Computed values

At the PBEsol level, Hg substituting for Al (site 1 of 2) in rhombohedral Al4C3 (space group R-3m) (1 in 16) shows a substitution energy E_sub of 5.15 eV. At the revPBE level, an As_S center in a sheet of ZrS2 (+1% in-plane biaxial strain, 7.14% As doping) shows a work function φ of 6.11 eV.